Within PET-OMat-S (machine-learned potential), cubic AlLiC in F-43m is found to have a bulk modulus K of 123 GPa. Within EAM (force field), Ag2PdPt5 in Amm2 is found to have a bulk modulus K of 232 GPa. orthorhombic SnZnCdO4 in Imma was studied in PET-OMat-S (machine-learned potential), where its bulk modulus K equals 120 GPa. Within r2SCAN+rVV10, trigonal V2TiS4Se2 in P-3m1 is found to have a bulk modulus K of 40 GPa. orthorhombic AuPdRhLa in Pmmm was studied in PET-OMAD-S (machine-learned potential), where its bulk modulus K equals 122 GPa. Within DFT (LDA), CuAlGe in F-43m is found to have a bulk modulus K of 98 GPa. hexagonal Sn2Ag3Pd3 in P-6m2 was studied in SevenNet-l3i5 (machine-learned potential), where its bulk modulus K equals 113 GPa. tetragonal Cu3Ti in P4/mmm was studied in DFT-PBEsol, where its bulk modulus K equals 146 GPa. Within DFT-PBEsol, Cs3KBeBi2 in R3m is found to have a bulk modulus K of 11 GPa. monoclinic PbZnSn4S2Te4 in Cm was studied in PET-OMat-S (machine-learned potential), where its bulk modulus K equals 18 GPa. monoclinic PtNi3Nb2 in C2 was studied in DFT-PBEsol, where its bulk modulus K equals 233 GPa. Sc4P3N in Pm-3m was studied in HISS, where its bulk modulus K equals 120 GPa.